Relaxed structures from a DFT study of a regular Ge-Ge bond near the interface of nitrided GeO2 on Ge(001)

They can include metastable forms and reference structures, such as a clean host or a free molecule. Learned potentials proposed many of the starting structures, and made any amorphous part.

A periodic cell (Ge125H4N8O56, charge +2), relaxed in r2SCAN:
193
Lattice="11.3532 0 0 0 11.3532 0 0.4159 -0.037 28.0251" pbc="T T T"
O 5.663 5.44 0.146
O 5.72 0.106 0.211
O 11.314 5.922 0.156
Ge 6.939 6.549 0.741
Ge 1.187 0.971 0.822
Ge 10.288 4.398 0.835
Ge 4.564 10.084 0.827
Ge 4.458 4.38 0.935
Ge 10.67 10.604 0.885
Ge 1.519 7.03 1.03
Ge 7.079 1.278 1.143
Ge 5.922 8.455 2.062
Ge 0.283 2.843 2.172
Ge 8.594 5.56 2.242
Ge 0.104 8.654 2.178
Ge 2.946 11.309 2.232
Ge 8.827 0.024 2.295
Ge 5.701 2.811 2.39
Ge 2.98 5.633 2.385
Ge 10.049 7.106 3.565
Ge 4.447 7.164 3.632
Ge 7.329 9.862 3.581
Ge 4.311 1.351 3.74
Ge 10.115 1.558 3.693
Ge 1.602 4.178 3.744
Ge 7.242 4.182 3.747
Ge 1.603 9.876 3.705
Ge 0.172 0.026 5.048
Ge 0.134 5.672 5.026
Ge 5.856 11.281 5.025
Ge 5.832 5.698 5.069
Ge 3.029 8.498 5.122
Ge 8.684 8.483 5.082
Ge 2.972 2.784 5.197
Ge 8.677 2.837 5.179
Ge 7.251 1.354 6.499
Ge 4.429 4.256 6.51
Ge 10.096 4.293 6.531
Ge 1.585 7.047 6.483
Ge 7.249 7.095 6.514
Ge 4.447 9.918 6.519
Ge 10.116 9.941 6.474
Ge 1.537 1.38 6.574
Ge 5.845 2.813 7.899
Ge 2.998 5.652 7.94
Ge 8.675 5.699 7.931
Ge 0.183 8.502 7.882
Ge 3.007 11.322 7.931
Ge 8.688 11.327 7.927
Ge 0.136 2.84 7.958
Ge 5.836 8.497 7.955
Ge 4.415 1.406 9.323
Ge 7.251 4.258 9.308
Ge 10.112 7.113 9.328
Ge 1.608 9.877 9.342
Ge 10.07 1.419 9.385
Ge 1.583 4.235 9.367
Ge 4.408 7.076 9.386
Ge 7.274 9.92 9.35
Ge 5.841 -0.001 10.731
Ge 0.173 5.697 10.746
Ge 0.18 11.3 10.73
Ge 3.009 2.8 10.76
Ge 8.634 2.888 10.767
Ge 5.85 5.64 10.771
Ge 3.002 8.493 10.832
Ge 8.692 8.505 10.757
Ge 1.612 1.335 12.153
Ge 7.18 1.476 12.153
Ge 4.426 4.209 12.184
Ge 10.066 4.335 12.163
Ge 1.563 7.057 12.248
Ge 7.287 7.08 12.176
Ge 4.483 9.934 12.202
Ge 10.121 9.897 12.176
Ge 8.662 0.06 13.432
Ge 11.47 2.795 13.41
Ge 3.08 -0.016 13.64
Ge 3.024 5.594 13.601
Ge 5.904 8.489 13.612
Ge 5.765 2.809 13.701
Ge 8.697 5.765 13.687
Ge 11.469 8.459 13.684
Ge 10.04 1.46 14.853
Ge 1.505 4.104 14.86
Ge 7.343 10.039 14.912
Ge 7.281 4.247 14.997
Ge 4.46 7.046 14.991
Ge 1.64 9.889 14.982
Ge 4.375 1.381 15.248
Ge 9.983 7.218 15.304
Ge 11.563 0.097 16.143
Ge 8.724 2.865 16.343
Ge 0.326 5.698 16.253
Ge 2.757 8.133 16.339
Ge 6.02 5.796 16.407
Ge 2.518 2.566 16.506
O 1.696 6.753 16.548
Ge 9.044 9.291 16.519
Ge 5.96 11.279 16.502
O 7.216 7.047 16.899
N 1.22 1.34 17.177
H 9.662 3.703 17.203
N 10.46 10.328 17.182
O 4.93 10.179 17.453
Ge 7.233 1.593 17.779
O 11.529 4.788 17.802
N 2.957 3.639 18.004
O 5.403 5.263 17.982
O 3.177 8.207 18.049
O 5.698 2.47 18.063
N 8.06 9.42 18.122
Ge 7.315 7.796 18.499
Ge 4.696 3.787 18.602
Ge 4.535 9.027 18.717
Ge 1.547 0.665 18.828
Ge 11.117 9.637 18.773
O 1.395 10.265 18.797
Ge 1.558 4.476 18.859
O 11.218 7.892 18.857
O 5.742 7.875 19.209
O 3.2 0.987 19.28
N 8.197 1.14 19.329
O 8.397 6.881 19.481
Ge 8.449 10.636 19.502
O 1.883 6.016 19.623
O 8.522 4.044 19.815
O 0.401 0.98 20.104
O 10.055 10.193 20.062
Ge 0.469 6.892 20.166
O 0.989 3.619 20.267
O 4.125 9.715 20.258
O 4.805 3.799 20.356
Ge 3.902 0.028 20.57
Ge 8.447 2.465 20.633
Ge 8.85 5.61 20.551
O 7.282 10.131 20.691
O 5.399 0.871 20.833
O 10.556 5.872 20.848
Ge 11.622 2.342 21.172
Ge 5.388 2.527 21.414
O 1.094 7.9 21.455
O 9.922 2.418 21.603
O 7.099 2.675 21.787
O 2.875 0.095 21.971
O 7.939 5.717 22.06
Ge 7.393 10.04 22.419
O 1.204 2.246 22.672
O 4.208 2.566 22.744
O 8.25 8.516 22.678
O 5.671 7.435 22.943
Ge 2.782 1.536 22.953
Ge 7.391 7.053 23.031
H 6.026 10.155 23.044
Ge 1.49 7.449 23.073
O 8.505 11.281 23.064
O 1.636 5.683 23.301
O 3.006 8.162 23.596
O 11.513 8.134 24.013
Ge 4.471 7.404 24.202
O 2.945 0.875 24.572
O 4.198 5.717 24.622
Ge 2.547 5.158 24.721
O 7.57 6.73 24.732
Ge 8.709 0.001 24.793
O 2.628 3.469 25.165
Ge 11.073 9.279 25.247
O 0.457 10.872 25.158
H 7.18 3.922 25.327
O 9.402 9.817 25.32
O 7.022 -0.03 25.409
O 9.518 1.451 25.373
N 8.136 4.093 25.615
O 10.292 5.781 25.571
O 4.91 8.267 25.68
Ge 2.013 0.012 25.762
Ge 8.542 5.823 25.821
O 1.793 6.133 25.973
O 4.968 1.844 26.111
O 2.573 9.787 26.255
Ge 3.375 2.553 26.494
Ge 8.952 2.732 26.461
Ge 11.544 6.538 26.475
Ge 6.367 0.992 26.641
O 11.327 8.264 26.694
Ge 3.9 8.9 26.971
N 2.191 1.261 27.09
O 8.391 6.708 27.339
O 10.28 3.349 27.442
N 7.665 1.943 27.481
H 10.485 10.366 27.53
O 3.7 3.711 27.772
O 3.142 7.587 27.907

A periodic cell (Ge125H4N8O56, charge +2), relaxed in HSE06:
193
Lattice="11.3532 0 0 0 11.3532 0 0.4159 -0.037 28.0251" pbc="T T T"
O 5.723 0.099 0.219
O 5.659 5.45 0.187
O 11.317 5.929 0.176
Ge 1.191 0.966 0.823
Ge 10.29 4.401 0.849
Ge 6.941 6.553 0.753
Ge 4.573 10.078 0.833
Ge 10.671 10.599 0.902
Ge 4.466 4.377 0.956
Ge 1.511 7.033 1.048
Ge 7.072 1.271 1.143
Ge 5.926 8.452 2.074
Ge 0.283 2.835 2.176
Ge 0.102 8.654 2.201
Ge 2.95 11.305 2.234
Ge 8.822 0.022 2.303
Ge 8.6 5.568 2.251
Ge 5.708 2.811 2.402
Ge 2.979 5.631 2.393
Ge 10.046 7.109 3.58
Ge 4.447 7.163 3.638
Ge 7.329 9.86 3.589
Ge 4.31 1.351 3.743
Ge 10.113 1.557 3.695
Ge 1.598 4.176 3.748
Ge 1.608 9.879 3.713
Ge 7.249 4.183 3.752
Ge 0.172 0.028 5.048
Ge 0.132 5.672 5.029
Ge 5.855 11.28 5.025
Ge 5.833 5.698 5.07
Ge 3.032 8.498 5.127
Ge 8.682 8.486 5.093
Ge 2.971 2.784 5.199
Ge 8.681 2.839 5.182
Ge 7.25 1.355 6.497
Ge 4.428 4.258 6.509
Ge 10.097 4.294 6.534
Ge 1.585 7.048 6.482
Ge 7.246 7.094 6.518
Ge 4.448 9.919 6.522
Ge 10.117 9.944 6.476
Ge 1.535 1.381 6.575
Ge 5.844 2.814 7.894
Ge 2.997 5.654 7.937
Ge 8.675 5.699 7.931
Ge 0.183 8.503 7.879
Ge 3.006 11.323 7.929
Ge 8.688 11.331 7.926
Ge 0.135 2.841 7.959
Ge 5.834 8.498 7.956
Ge 4.414 1.408 9.317
Ge 7.249 4.258 9.304
Ge 10.112 7.115 9.324
Ge 1.606 9.878 9.339
Ge 7.274 9.923 9.346
Ge 10.067 1.422 9.385
Ge 1.582 4.237 9.363
Ge 4.405 7.077 9.384
Ge 5.84 0.002 10.724
Ge 0.171 5.698 10.741
Ge 8.692 8.507 10.75
Ge 0.177 11.302 10.725
Ge 3.007 2.802 10.752
Ge 8.631 2.89 10.766
Ge 5.848 5.641 10.764
Ge 2.999 8.494 10.829
Ge 1.61 1.339 12.143
Ge 7.175 1.479 12.15
Ge 4.426 4.208 12.174
Ge 10.061 4.339 12.158
Ge 1.56 7.058 12.242
Ge 7.284 7.083 12.165
Ge 4.48 9.939 12.192
Ge 10.119 9.899 12.169
Ge 8.661 0.063 13.425
Ge 11.466 2.796 13.402
Ge 3.078 -0.008 13.625
Ge 3.025 5.593 13.589
Ge 5.903 8.495 13.598
Ge 5.757 2.808 13.696
Ge 8.689 5.768 13.677
Ge 11.463 8.46 13.672
Ge 10.039 1.459 14.848
Ge 1.506 4.105 14.847
Ge 7.338 10.041 14.902
Ge 7.275 4.248 14.987
Ge 4.464 7.047 14.971
Ge 1.64 9.893 14.959
Ge 4.363 1.385 15.242
Ge 9.973 7.22 15.287
Ge 11.561 0.086 16.134
Ge 0.326 5.708 16.225
Ge 8.72 2.868 16.333
Ge 2.76 8.141 16.307
Ge 6.016 5.798 16.394
Ge 2.502 2.562 16.502
O 1.673 6.787 16.503
Ge 9.037 9.286 16.506
Ge 5.955 11.284 16.488
O 7.213 7.037 16.898
N 1.226 1.32 17.162
H 9.656 3.71 17.195
N 10.463 10.304 17.155
O 4.957 10.181 17.457
Ge 7.221 1.601 17.762
O 11.532 4.794 17.76
O 5.351 5.257 17.94
O 5.692 2.488 18.027
N 2.933 3.619 18.01
O 3.183 8.222 18.01
N 8.072 9.409 18.118
Ge 7.315 7.793 18.488
Ge 4.676 3.783 18.583
Ge 4.533 9.026 18.699
Ge 1.553 0.648 18.808
Ge 1.532 4.472 18.843
Ge 11.106 9.635 18.754
O 1.379 10.257 18.768
O 11.199 7.899 18.883
O 5.741 7.882 19.183
O 3.199 0.956 19.268
N 8.173 1.142 19.311
O 8.366 6.858 19.475
Ge 8.441 10.643 19.483
O 1.852 6.006 19.611
O 8.534 4.04 19.827
O 10.054 10.229 20.025
O 0.438 0.973 20.099
O 0.895 3.629 20.223
Ge 0.459 6.893 20.176
O 4.122 9.709 20.236
O 4.808 3.782 20.331
Ge 3.901 0.015 20.564
Ge 8.441 2.457 20.616
Ge 8.841 5.61 20.552
O 7.305 10.143 20.696
O 5.383 0.87 20.825
O 10.535 5.897 20.857
Ge 11.614 2.332 21.151
Ge 5.382 2.521 21.399
O 1.103 7.877 21.467
O 9.915 2.37 21.574
O 7.091 2.666 21.762
O 2.885 0.09 21.967
O 7.926 5.723 22.052
Ge 7.409 10.037 22.419
O 1.22 2.256 22.631
O 4.2 2.558 22.719
O 8.245 8.509 22.677
Ge 2.78 1.53 22.938
Ge 7.393 7.05 23.032
O 5.678 7.432 22.964
H 6.04 10.152 23.041
Ge 1.496 7.446 23.085
O 8.509 11.266 23.089
O 1.636 5.688 23.333
O 3.012 8.145 23.604
O 11.531 8.152 24.018
Ge 4.474 7.399 24.212
O 2.918 0.892 24.561
O 4.194 5.718 24.626
Ge 2.552 5.156 24.74
O 7.593 6.715 24.722
Ge 8.709 -0.008 24.811
O 2.647 3.477 25.197
H 7.248 3.915 25.204
O 0.468 10.865 25.189
Ge 11.083 9.28 25.257
O 9.419 9.823 25.338
O 9.498 1.449 25.386
O 7.029 11.309 25.43
N 8.142 4.096 25.64
O 10.293 5.799 25.603
O 4.902 8.245 25.698
Ge 2.021 0.024 25.765
Ge 8.546 5.825 25.832
O 1.79 6.11 25.995
O 4.953 1.802 26.124
O 2.626 9.82 26.244
Ge 3.384 2.548 26.511
Ge 8.943 2.73 26.473
Ge 11.554 6.54 26.497
Ge 6.366 0.98 26.649
O 11.35 8.264 26.693
Ge 3.903 8.895 26.98
N 2.192 1.265 27.096
O 8.366 6.709 27.34
N 7.66 1.93 27.484
O 10.248 3.362 27.468
H 10.486 10.337 27.551
O 3.733 3.68 27.796
O 3.102 7.618 27.917

A periodic cell (Ge125H4N8O56, charge +1, net moment 1 μB), relaxed in HSE06:
193
Lattice="11.3532 0 0 0 11.3532 0 0.4159 -0.037 28.0251" pbc="T T T"
O 5.686 5.401 0.188
O 10.742 5.836 0.173
O 5.77 0.176 0.305
Ge 6.942 6.535 0.741
Ge 10.123 4.287 0.831
Ge 1.764 7.105 0.758
Ge 1.186 0.978 0.857
Ge 4.629 10.139 0.859
Ge 10.718 10.571 0.935
Ge 4.483 4.395 1.029
Ge 7.132 1.331 1.159
Ge 5.948 8.455 2.068
Ge 0.265 8.603 2.115
Ge 0.263 2.863 2.163
Ge 8.865 0.035 2.307
Ge 8.551 5.511 2.276
Ge 2.962 11.321 2.25
Ge 5.743 2.83 2.441
Ge 3.003 5.736 2.372
Ge 10.105 7.098 3.483
Ge 7.357 9.87 3.575
Ge 4.336 1.355 3.749
Ge 10.143 1.572 3.707
Ge 1.623 4.227 3.689
Ge 4.491 7.179 3.661
Ge 1.614 9.887 3.716
Ge 7.223 4.208 3.823
Ge 0.148 5.684 4.996
Ge 8.741 8.476 5.035
Ge 5.879 11.279 5.026
Ge 0.196 0.046 5.056
Ge 5.842 5.729 5.124
Ge 3.054 8.518 5.122
Ge 2.978 2.819 5.16
Ge 8.699 2.85 5.191
Ge 7.269 1.36 6.496
Ge 4.424 4.271 6.515
Ge 10.128 4.309 6.524
Ge 1.599 7.056 6.463
Ge 7.299 7.12 6.513
Ge 4.469 9.925 6.525
Ge 10.136 9.945 6.458
Ge 1.563 1.409 6.564
Ge 5.853 2.821 7.887
Ge 2.997 5.664 7.938
Ge 8.707 5.709 7.927
Ge 0.201 8.508 7.868
Ge 3.027 11.34 7.919
Ge 8.705 11.327 7.916
Ge 0.157 2.855 7.953
Ge 5.867 8.508 7.951
Ge 4.432 1.415 9.318
Ge 7.268 4.265 9.289
Ge 10.135 7.123 9.323
Ge 1.624 9.888 9.324
Ge 7.293 9.931 9.349
Ge 10.086 1.425 9.369
Ge 1.593 4.247 9.369
Ge 4.425 7.083 9.37
Ge 5.855 0.007 10.725
Ge 3.02 2.806 10.75
Ge 0.182 5.702 10.746
Ge 8.709 8.51 10.749
Ge 0.192 11.305 10.715
Ge 8.644 2.89 10.752
Ge 5.863 5.643 10.753
Ge 3.016 8.5 10.815
Ge 1.621 1.34 12.138
Ge 7.192 1.482 12.147
Ge 4.444 4.208 12.167
Ge 10.071 4.337 12.154
Ge 1.577 7.063 12.234
Ge 7.296 7.082 12.158
Ge 4.493 9.94 12.188
Ge 10.135 9.904 12.164
Ge 8.673 0.062 13.423
Ge 11.474 2.793 13.401
Ge 3.086 -0.01 13.62
Ge 3.037 5.591 13.576
Ge 5.912 8.49 13.594
Ge 5.77 2.806 13.693
Ge 8.695 5.762 13.671
Ge 11.478 8.461 13.666
Ge 1.522 4.101 14.84
Ge 10.049 1.455 14.851
Ge 7.35 10.035 14.898
Ge 7.285 4.242 14.987
Ge 4.468 7.039 14.963
Ge 1.653 9.89 14.96
Ge 4.373 1.378 15.238
Ge 9.986 7.214 15.273
Ge 11.567 0.075 16.135
Ge 0.34 5.707 16.21
Ge 8.727 2.861 16.338
Ge 2.772 8.136 16.307
Ge 6.011 5.786 16.387
Ge 2.509 2.551 16.5
O 1.671 6.797 16.522
Ge 9.048 9.272 16.5
Ge 5.964 11.275 16.484
O 7.192 7.042 16.879
N 1.231 1.31 17.165
H 9.659 3.703 17.203
N 10.473 10.288 17.157
O 4.977 10.175 17.471
O 11.537 4.785 17.74
Ge 7.226 1.588 17.761
O 5.354 5.244 17.939
O 5.699 2.477 18.037
N 2.934 3.606 18.013
O 3.206 8.209 18.009
N 8.085 9.388 18.112
Ge 7.321 7.777 18.476
Ge 4.678 3.771 18.587
Ge 4.549 9.016 18.706
Ge 1.559 0.63 18.808
Ge 1.524 4.455 18.834
Ge 11.11 9.616 18.758
O 1.384 10.239 18.764
O 11.205 7.882 18.903
O 5.756 7.871 19.194
O 3.206 0.937 19.266
N 8.172 1.117 19.311
O 8.382 6.803 19.414
Ge 8.44 10.619 19.483
O 1.844 5.977 19.622
O 8.55 4.004 19.816
O 10.053 10.212 20.027
O 0.453 0.941 20.11
O 0.841 3.604 20.185
Ge 0.456 6.869 20.197
O 4.124 9.696 20.241
O 4.802 3.764 20.336
Ge 8.833 5.583 20.533
Ge 3.899 0.002 20.571
Ge 8.441 2.429 20.617
O 7.287 10.105 20.672
O 5.385 0.854 20.828
O 10.519 5.883 20.868
Ge 11.61 2.308 21.148
Ge 5.38 2.504 21.405
O 1.117 7.833 21.485
O 9.912 2.326 21.577
O 7.09 2.652 21.757
O 2.882 0.084 21.971
O 7.873 5.691 21.999
Ge 7.327 9.988 22.4
O 1.227 2.266 22.616
O 4.205 2.535 22.728
O 8.148 8.457 22.671
O 5.569 7.329 22.876
Ge 2.774 1.521 22.952
Ge 7.291 6.99 22.991
H 5.936 10.094 22.976
Ge 1.464 7.487 23.136
O 8.397 11.219 23.092
O 1.608 5.752 23.496
O 2.98 8.209 23.616
O 11.496 8.281 23.963
Ge 4.453 7.471 24.204
O 2.869 0.888 24.569
O 7.422 6.625 24.677
O 4.121 5.874 24.846
Ge 8.625 11.304 24.813
Ge 2.506 5.228 24.919
H 7.185 3.899 25.245
O 9.417 1.427 25.308
O 2.702 3.524 25.254
Ge 11.041 9.278 25.303
O 9.37 9.806 25.339
O 0.439 10.861 25.302
O 10.193 5.925 25.448
O 5.025 8.483 25.521
O 6.969 11.278 25.485
N 8.12 4.08 25.586
Ge 2.011 0.027 25.812
Ge 8.47 5.823 25.779
O 4.919 1.774 26.155
O 1.648 6.003 26.233
O 2.666 9.838 26.289
Ge 8.909 2.703 26.419
Ge 3.379 2.566 26.58
Ge 11.361 6.481 26.598
Ge 6.346 0.989 26.697
O 11.297 8.235 26.703
Ge 4.118 9.075 26.9
N 2.179 1.282 27.126
O 8.282 6.726 27.276
O 10.232 3.229 27.42
N 7.644 1.962 27.477
H 10.523 10.38 27.577
O 3.746 3.652 27.889
O 3.614 7.764 27.966

A periodic cell (Ge125H4N8O56, charge +1, net moment 1 μB), relaxed in HSE06:
193
Lattice="11.3532 0 0 0 11.3532 0 0.4159 -0.037 28.0251" pbc="T T T"
O 5.53 0.006 0.122
O 5.63 5.482 0.181
O 11.301 5.942 0.183
Ge 1.217 0.951 0.823
Ge 10.215 4.319 0.832
Ge 6.921 6.569 0.764
Ge 4.519 10.04 0.77
Ge 10.667 10.618 0.916
Ge 4.448 4.401 0.966
Ge 1.433 6.996 1.047
Ge 7.64 1.917 1.244
Ge 5.902 8.476 2.057
Ge 0.268 2.806 2.172
Ge 0.09 8.664 2.212
Ge 2.952 11.262 2.228
Ge 8.839 0.098 2.305
Ge 8.572 5.549 2.25
Ge 5.741 2.844 2.371
Ge 2.957 5.653 2.397
Ge 7.332 9.896 3.54
Ge 10.032 7.106 3.569
Ge 4.449 7.176 3.637
Ge 4.344 1.34 3.68
Ge 10.164 1.524 3.746
Ge 1.589 4.172 3.73
Ge 1.6 9.881 3.73
Ge 7.206 4.22 3.789
Ge 0.129 5.672 5.02
Ge 5.87 11.29 5.003
Ge 0.207 0.027 5.101
Ge 5.829 5.742 5.105
Ge 3.037 8.505 5.127
Ge 8.674 8.509 5.064
Ge 2.996 2.776 5.152
Ge 8.688 2.851 5.163
Ge 7.261 1.364 6.483
Ge 4.424 4.261 6.497
Ge 10.097 4.299 6.53
Ge 1.587 7.048 6.474
Ge 7.254 7.134 6.528
Ge 4.461 9.935 6.511
Ge 10.117 9.94 6.478
Ge 1.579 1.395 6.584
Ge 5.85 2.821 7.882
Ge 0.15 2.851 7.949
Ge 2.996 5.653 7.932
Ge 8.681 5.714 7.925
Ge 0.186 8.5 7.878
Ge 3.032 11.332 7.936
Ge 8.691 11.336 7.92
Ge 5.84 8.523 7.964
Ge 4.434 1.417 9.323
Ge 7.255 4.267 9.294
Ge 10.119 7.117 9.328
Ge 1.616 9.883 9.33
Ge 10.079 1.427 9.373
Ge 1.585 4.244 9.366
Ge 4.41 7.083 9.374
Ge 7.281 9.939 9.354
Ge 5.853 0.014 10.735
Ge 0.177 5.702 10.746
Ge 8.699 8.514 10.75
Ge 0.186 11.306 10.718
Ge 3.016 2.808 10.75
Ge 8.64 2.896 10.755
Ge 5.854 5.648 10.758
Ge 3.005 8.498 10.823
Ge 1.618 1.342 12.14
Ge 7.19 1.489 12.154
Ge 4.434 4.214 12.171
Ge 10.067 4.341 12.158
Ge 1.569 7.063 12.242
Ge 7.291 7.087 12.162
Ge 4.487 9.943 12.19
Ge 10.129 9.905 12.167
Ge 8.674 0.068 13.425
Ge 11.474 2.798 13.402
Ge 3.084 -0.006 13.625
Ge 3.034 5.598 13.588
Ge 5.909 8.499 13.597
Ge 5.766 2.815 13.696
Ge 8.694 5.77 13.675
Ge 11.471 8.464 13.672
Ge 1.517 4.106 14.847
Ge 10.05 1.462 14.851
Ge 7.349 10.044 14.9
Ge 7.282 4.251 14.989
Ge 4.472 7.05 14.972
Ge 1.647 9.895 14.962
Ge 4.372 1.387 15.241
Ge 9.982 7.22 15.286
Ge 11.568 0.087 16.138
Ge 0.336 5.707 16.226
Ge 8.728 2.87 16.334
Ge 2.766 8.142 16.309
Ge 6.023 5.8 16.396
Ge 2.51 2.561 16.505
O 1.676 6.792 16.514
Ge 9.044 9.283 16.506
Ge 5.967 11.287 16.486
O 7.221 7.035 16.902
N 1.231 1.321 17.168
H 9.66 3.713 17.198
N 10.468 10.305 17.157
O 4.973 10.175 17.45
Ge 7.232 1.601 17.765
O 11.542 4.784 17.758
O 5.356 5.259 17.941
O 5.704 2.492 18.023
N 2.943 3.619 18.013
O 3.19 8.229 18.012
N 8.082 9.404 18.119
Ge 7.323 7.791 18.492
Ge 4.686 3.782 18.586
Ge 4.543 9.029 18.699
Ge 1.562 0.645 18.812
Ge 1.539 4.467 18.846
Ge 11.107 9.633 18.757
O 1.381 10.255 18.767
O 11.199 7.897 18.884
O 5.745 7.878 19.179
O 3.214 0.947 19.252
N 8.186 1.14 19.313
O 8.366 6.847 19.478
Ge 8.443 10.639 19.488
O 1.854 6.004 19.605
O 8.542 4.036 19.831
O 10.057 10.23 20.028
O 0.459 0.967 20.113
O 0.915 3.618 20.227
Ge 0.461 6.889 20.178
O 4.136 9.716 20.234
O 4.824 3.784 20.332
Ge 3.913 0.023 20.562
Ge 8.456 2.453 20.623
Ge 8.842 5.605 20.563
O 7.291 10.139 20.682
O 5.395 0.879 20.816
O 10.54 5.886 20.849
Ge 11.636 2.325 21.168
Ge 5.397 2.525 21.407
O 1.104 7.867 21.466
O 9.934 2.369 21.576
O 7.106 2.666 21.763
O 2.892 0.102 21.957
O 7.932 5.714 22.062
Ge 7.391 10.027 22.411
O 1.242 2.253 22.646
O 8.225 8.495 22.638
O 4.212 2.562 22.718
Ge 2.804 1.523 22.961
Ge 7.381 7.043 23.038
O 5.662 7.398 22.96
H 6.016 10.125 23.025
Ge 1.486 7.429 23.09
O 8.482 11.259 23.064
O 1.62 5.665 23.308
O 3.013 8.116 23.585
O 11.533 8.183 23.995
Ge 4.459 7.353 24.213
O 2.981 0.849 24.56
O 4.168 5.668 24.592
Ge 2.526 5.105 24.72
O 7.585 6.761 24.733
Ge 8.691 0.023 24.791
O 2.663 3.433 25.197
Ge 11.093 9.304 25.25
O 0.489 10.888 25.201
O 9.512 1.505 25.254
O 9.433 9.858 25.305
O 7.043 0.008 25.44
H 7.134 3.955 25.36
N 8.097 4.127 25.618
O 10.262 5.837 25.588
O 4.867 8.163 25.717
Ge 2.061 0.005 25.773
Ge 8.522 5.847 25.842
O 1.742 6.057 25.954
O 5.067 1.923 26.168
O 2.623 9.773 26.193
Ge 8.949 2.742 26.382
Ge 3.452 2.543 26.529
Ge 11.537 6.536 26.501
O 11.351 8.268 26.673
Ge 6.391 0.939 26.767
Ge 3.84 8.807 26.989
N 2.265 1.237 27.105
O 10.284 3.423 27.332
O 8.344 6.732 27.349
N 7.776 1.879 27.46
H 10.485 10.324 27.568
O 3.699 3.701 27.821
O 2.969 7.523 27.84
